DFT results

We ran TPSS on substitutional platinum on the boron site in zinc-blende BP (substitution level 1/27) (remark: doubtful) and found that its net spin magnetisation per cell is 0.001 Bohr magnetons and its largest atomic spin magnetic moment is 0.000 Bohr magnetons.
When substitutional phosphorus on the oxygen site in Ca₄IrO₆ [No. 167] (4.17% P doping) is calculated with r2SCAN, the net spin magnetisation per cell is 1 Bohr magnetons and the largest atomic spin magnetic moment is 0.474 Bohr magnetons.
When a neutral Ba vacancy in BaMnPtO6 [P312] (54-atom cell) is calculated with r²SCAN+rVV10, the net spin magnetisation per cell is 4 Bohr magnetons and the largest atomic spin magnetic moment is 2.344 Bohr magnetons.
When substitutional platinum on the zinc site in Cu₂ZnSnS₄ [No. 121] (substitution level 1/4) is calculated with PBEsol (remark: doubtful: the moment doesn't fit the electron count, so bands are partly filled on this k-mesh), the net spin magnetisation per cell is 0.666 Bohr magnetons and the largest atomic spin magnetic moment is 0.154 Bohr magnetons.
We ran r2SCAN on substitutional tin on the arsenic site in Ba₂MnAs₂O₈ [No. 2] (substitution level 1/4) and found that its net spin magnetisation per cell is 9 Bohr magnetons and its largest atomic spin magnetic moment is 4.186 Bohr magnetons.
We ran OFR2 on substitutional potassium on the barium site in BaZrSiO₅ [No. 15] (substitution level 1/4) and found that its net spin magnetisation per cell is 1 Bohr magnetons and its largest atomic spin magnetic moment is 0.140 Bohr magnetons.
We ran BEEF-vdW on substitutional copper on the molybdenum site in La₂MoO₆ [No. 142] (substitution level 1/4) and found that its net spin magnetisation per cell is 4.999 Bohr magnetons and its largest atomic spin magnetic moment is 0.957 Bohr magnetons.
When substitutional rhenium on the germanium site in orthorhombic GeSe (substitution level 1/16) is calculated with HSEsol, the net spin magnetisation per cell is 1 Bohr magnetons and the largest atomic spin magnetic moment is 1.025 Bohr magnetons.
When substitutional vanadium on the niobium site in BaNbO₃ [No. 194] (substitution level 1/8) is calculated with r2SCAN (remark: doubtful: the moment doesn't fit the electron count, so bands are partly filled on this k-mesh), the net spin magnetisation per cell is 2.406 Bohr magnetons and the largest atomic spin magnetic moment is 1.994 Bohr magnetons.
We ran PBEsol on Hf substituting for Ta in K3Ta2BiO9 [P-3m1] (1 in 4) (remark: doubtful) and found that its net spin magnetisation per cell is 0.232 Bohr magnetons and its largest atomic spin magnetic moment is 0.030 Bohr magnetons.
We ran r2SCAN on a neutral indium vacancy defect in InAlAsSb [No. 31] (32 atoms per supercell) (remark: doubtful) and found that its net spin magnetisation per cell is 0.380 Bohr magnetons and its largest atomic spin magnetic moment is 0.260 Bohr magnetons.
We ran BLYP+U on substitutional gold on the magnesium site in Ca₃MgO₄ [No. 47] (substitution level 1/4) and found that its net spin magnetisation per cell is 0.999 Bohr magnetons and its largest atomic spin magnetic moment is 0.435 Bohr magnetons.